DFT results

Task: estimate the MS1 result for GaSb (Pa-3) ((111) biaxial strain, ε = +0.8%).
Answer: mean density of states in a window of roughly ±0.4 eV centred on E$_{F}$ 0.178 states/eV per atom

Q: What does DFT-r2SCAN give for AsSbSr$_{2}$Zn (Cmc2$_{1}$)?
A: The E$_{form}$ is -1.09 eV/atom.

Q: What does DFT-PBEsol give for chalcopyrite BCuSe$_{2}$ ((100) biaxial strain, ε = +1%)?
A: The conduction-band effective mass is 0.43 mₑ.

Task: estimate the DFT-PBEsol result for ZnRhSi2 (P4/nmm) (+4.5% uniaxial strain along [010], other dimensions held).
Answer: mean density of states in a window of roughly ±0.2 eV centred on E$_{F}$ 0.312 states/eV per atom, E(ε) − E(0) 15.55 meV per atom and uniaxial tensile stress (negative in compression) 7.540 GPa